Simulation summary

A neutral Zr-on-Ti antisite defect (Zr(Ti)) (site 3 of 3) in N6NbTi3Zr2 (space group No. 6) (relative to the pure elements, supercell of 24 atoms) was studied in WC (remark: doubtful: it includes the strain energy of another functional's geometry), where its ΔEf equals 0.14 eV. Within HSE06, a neutral Ca vacancy (V(Ca)) in CaFeO5Sb (space group No. 15) (relative to the pure elements, supercell of 32 atoms) (remark: doubtful: it includes the strain energy of another functional's geometry) is found to have a ΔEf of 10.74 eV. A neutral Ir-on-Cu antisite defect (Ir(Cu)) in Al3Cu2Ir (space group No. 123) (relative to the pure elements, supercell of 24 atoms) was studied in r2SCAN+SOC, where its ΔEf equals -1.94 eV. A neutral Fe vacancy (V(Fe)) (next to 3 Fe, 1 Mn and 8 Ni) in Fe3MnNi4 (space group No. 10) (relative to the pure elements, supercell of 32 atoms) was studied in PBEsol (remark: doubtful), where its ΔEf equals 1.57 eV. A neutral Zr vacancy (V(Zr)) (site 1 of 3) in HfS7SeZr3 (space group No. 156) (relative to the pure elements, supercell of 36 atoms) was studied in SevenNet-0+D3(BJ) (machine-learned potential), where its ΔEf equals 6.39 eV. Within vdW-DF2, a neutral Sc-on-Hf antisite in ScHf3N2 (space group P-3m1) (36-atom cell, from the pure elements) (remark: doubtful: it includes the strain energy of another functional's geometry) is found to have a ΔEf of -0.11 eV. Within PET-MAD-S 1.6 (machine-learned potential), a neutral Ba vacancy (V(Ba)) in Al4AuBa2In3 (space group No. 115) (relative to the pure elements, supercell of 30 atoms) is found to have a ΔEf of 3.32 eV. Within r2SCAN, neutral interstitial Cu (Cu(i)) in AuBa2CuO4 (space group No. 123) (relative to the pure elements, supercell of 32 atoms) is found to have a ΔEf of -0.45 eV. A neutral In vacancy (V(In)) (14-fold site) in In3Mg2Pd4 (space group No. 164) (relative to the pure elements, supercell of 36 atoms) was studied in PBEsol, where its ΔEf equals 0.62 eV. A neutral Cd vacancy (next to 1 O) in Cd2OS (space group P3m1) (36-atom cell, from the pure elements) was studied in AM05, where its ΔEf equals 3.34 eV. Within PET-OMat-S (machine-learned potential), a neutral Rh vacancy in V6RhPd (space group Pm-3) (32-atom cell, from the pure elements) is found to have a ΔEf of 3.90 eV. A neutral Se interstitial in ScZrPSe (space group R3m) (52-atom cell, from the pure elements) was studied in PET-OMat-S (machine-learned potential), where its ΔEf equals 2.76 eV. Within PBEsol, a neutral Sc vacancy (V(Sc)) in ScZn2Zr (space group No. 123) (relative to the pure elements, supercell of 32 atoms) (remark: doubtful) is found to have a ΔEf of 2.37 eV. Neutral interstitial In (In(i)) in AlAs8Ga4In3 (space group No. 8) (relative to the pure elements, supercell of 32 atoms) was studied in PET-OMat-S+D3(BJ) (machine-learned potential), where its ΔEf equals 2.40 eV. A neutral As-on-Ga antisite defect (As(Ga)) (site 2 of 2) in As2BGa (space group No. 42) (relative to the pure elements, supercell of 32 atoms) was studied in HSE06 (remark: doubtful: it includes the strain energy of another functional's geometry), where its ΔEf equals 2.18 eV. Within r2SCAN, neutral interstitial Kr (Kr(i)) in K2O2Zn (space group No. 72) (relative to the pure elements, supercell of 30 atoms) is found to have a ΔEf of 2.98 eV. Within SOGGA11, a neutral Zr vacancy (V(Zr)) (8-fold site) in CSn3Zr5 (space group No. 193) (relative to the pure elements, supercell of 36 atoms) (remark: doubtful: it includes the strain energy of another functional's geometry) is found to have a ΔEf of 1.48 eV. Within PBEsol, a neutral Al-on-Ge antisite defect (Al(Ge)) in Al3Ge2PtY3 (space group No. 189) (relative to the pure elements, supercell of 27 atoms) is found to have a ΔEf of 0.81 eV. A neutral Te vacancy (V(Te)) (site 2 of 8) in Bi4Sb2SeTe8 (space group No. 156) (relative to the pure elements, supercell of 45 atoms) was studied in rVV10, where its ΔEf equals 1.70 eV. Within MACE-MPA-0 (machine-learned potential), a neutral Cr-on-Ti antisite defect (Cr(Ti)) (site 4 of 4) in C3Cr2N3Ti4 (space group No. 156) (relative to the pure elements, supercell of 48 atoms) is found to have a ΔEf of 1.65 eV. A neutral Cu-on-Mn antisite in Mn2CuGe (space group P4/mmm) (32-atom cell, from the pure elements) was studied in PBEsol, where its ΔEf equals 0.12 eV. A neutral Mg vacancy (V(Mg)) (next to 12 Mg) in CaHfMg14 (space group No. 187) (relative to the pure elements, supercell of 32 atoms) was studied in PET-MAD-S 1.6 (machine-learned potential), where its ΔEf equals 0.91 eV. A neutral Bi-on-Pd antisite defect (Bi(Pd)) in Bi8Pd3Pt (space group No. 148) (relative to the pure elements, supercell of 24 atoms) was studied in r2SCAN, where its ΔEf equals 1.63 eV. A neutral Ge vacancy in alpha-cristobalite GeO2 (space group P41212) (24-atom cell, O-rich) was studied in HSE06 (remark: doubtful: it includes the strain energy of another functional's geometry), where its ΔEf equals 7.37 eV.